First-principles data

r²SCAN+rVV10 predicts that the etch step HBr(g) → Br (on 1 Zr) + H (on 1 O), with the surface's Zr-F and Zr-F formed, and O-Zr and Zr-F parted (HBr splitting its H-Br bond, starting over Zr and O) on fluorinated monoclinic ZrO2(-111), with 18.0 F per nm² (1.33 nm² cell) (remark: the saddle covers only a later part of the step; the surface is metastable, as it has a lower form) has a scissile Br–H bond length in the transition structure of 1.68 angstrom and a lower bound for the imaginary wavenumber at the transition state of 632 1/cm.